Calculations on CoHPO3·H2O (Pca2_1) with r2SCAN+rVV10 yield a largest atom-resolved magnetic moment of 2.59 Bohr magnetons, a spontaneous magnetization of 0.00 T and an E(lowest non-FM order) − E(FM) of -2 meV per magnetic atom.

Calculations on tetragonal beta-bismuth trioxide (start: r²SCAN) with G₀W₀@r2SCAN yield a minimum direct G0W0 band gap (r2SCAN starting point) of 3.16 eV and a lowest direct bandgap relative to the fundamental bandgap (one-shot GW from r2SCAN) of 0.00 eV. In experiments on Bi2O3 (P-421c), the band gap is 2.58 eV (β, tetragonal).

With r2SCAN+U+rVV10, we obtain for beta-NiUO4 a mass density of 8.39 g cm⁻³ and a formation energy ΔEcp relative to the most competing phases of -8 meV per atom.

With r2SCAN+rVV10, we obtain for In15AlSb16 (Cm) a V/N of 34.3 Å³/atom.

Calculations on Ti3C2As (P6_3/mmc) with DFT (r2SCAN) yield a V/N of 12.2 Å³/atom.

With r2SCAN+rVV10, we obtain for LaPdBi (F-43m) a shear modulus μ of 36 GPa and a modulus of elasticity in tension of 95 GPa. In the lab, it shows a Young's modulus of 83 GPa (half-Heusler, polycrystal, spark plasma sintered, PEM).

Calculations on Fe7PdSe16 (20-25) (R-3) with DFT (r2SCAN) yield a surface energy per unit area of 0.58 J m-2.

Calculations on ordered CdSe0.5S0.5 (10-10) (P3m1) with r2SCAN+rVV10 yield a surface energy per unit area of 0.47 J m-2.

Calculations on Y2Cu2Ag (Cmmm) with r2SCAN+rVV10 yield a formation energy per atom of -0.26 eV/atom.

With hybrid DFT (HSE06), we obtain for InSnSe3 (P-31m) a calculated Eg of 0.72 eV.

Calculations on Sc5Sn2Bi2 (Cmce) with r2SCAN+rVV10 yield a bulk modulus B0 of 71 GPa.

Calculations on pyrochlore bismuth tin oxide with DFT (r2SCAN) yield a r2SCAN-calculated ε_inf of 5.39.

Calculations on zirconium(IV) iodide (ZrI4) (P2/c) with hybrid DFT (HSE06) yield a calculated Eg^dir of 2.58 eV and a calculated Eg^SOC of 2.28 eV.

With DFT (r2SCAN), we obtain for TaNb2Be2 (P4/mbm) a magnetic moment of 0.00 Bohr magnetons per atom.

Calculations on Hf2TaN4 (110) (Fd-3m) with DFT (r2SCAN) yield a surface energy per unit area of 1.87 J m-2.

Calculations on Bi12In3TiO28 (P1) with DFT (r2SCAN) yield a formation energy per atom of -1.40 eV/atom.

With an optimally tuned hybrid with spin-orbit coupling, we obtain for silver tetrathioarsenate (Ag3AsS4) (Pmn2_1) a calculated Eg of 1.74 eV.

Calculations on the (120) surface of Hf2O (Pnnm) with DFT (r2SCAN) yield a surface energy per unit area of 1.93 J m-2.

Calculations on cubic argentous oxide with DFT (r2SCAN) yield a mass density of 7.15 g cm⁻³, a formation energy ΔEcp relative to the most competing phases of -12 meV per atom and an E_coh per atom of 3.00 eV/atom. Experimentally, Ag2O (Pn-3m) has a density of 7143 kg/m³ (290 K) and a cohesive energy of 2.9219 eV per atom (cubic, 0 K).

Calculations on TcAlGe (I4mm) with DFT (r2SCAN) yield a bulk modulus B0 of 189 GPa.

With hybrid DFT (HSE06), we obtain for Ba3MgTaNbO9 (P3m1) a calculated Eg^dir of 4.73 eV and a calculated Eg^SOC of 4.49 eV.

Calculations on ordered Cd0.75Zn0.25Te (I-42m) with DFT (r2SCAN) yield a bulk modulus B0 of 43 GPa.

Calculations on Rb4SnCl6 (R-3c) with r2SCAN+rVV10 yield a magnetic moment of 0.00 Bohr magnetons per atom.

With r2SCAN+rVV10, we obtain for orthorhombic GeS (Pnma) a vacuum level difference across the freestanding monolayer of 0.00 eV.

Calculations on AgCuInGaTe4 (110) (I-4) with HSE06, as a correction to r2SCAN+rVV10 yield a HSE06 depth of the valence band maximum below the vacuum level of 5.25 eV and a HSE06 electron affinity of the most stable surface of 3.99 eV.

Calculations on Zr2TiN (C222_1) with DFT (r2SCAN) yield a mass density of 6.04 g cm⁻³, a formation energy ΔEcp relative to the most competing phases of 57 meV per atom, an E_coh per atom of 6.23 eV/atom and a DOS at EF of 0.44 per eV per atom.

Calculations on L10 iron platinum (P4/mmm) with DFT (r2SCAN) yield a shear modulus μ of 89 GPa and a modulus of elasticity in tension of 234 GPa.

With DFT (r2SCAN), we obtain for Sr4ZrRu3O12 (C2/m) a mass density of 5.89 g cm⁻³, a formation energy ΔEcp relative to the most competing phases of 23 meV per atom and an E_coh per atom of 5.71 eV/atom.

Calculations on Sc2VTe4 (C2/m) with DFT (r2SCAN) yield a bulk modulus B0 of 47 GPa.

Calculations on a neutral missing S atom in ordered AgInSe1.5S0.5 (C2) (S-rich) with HSE06+D3 yield a formation energy E_f of 2.13 eV.

Calculations on ZrMnGe (210) (Pnma) with RPBE yield an Ead of H using RPBE of -0.83 eV, an Ead of N using RPBE of -1.35 eV and a RPBE adsorption energy difference E_ads(H) − E_ads(N) of 0.52 eV.

With r2SCANh, we obtain for Y7IrV8O32 (I-4) a formation energy per atom of -3.03 eV/atom.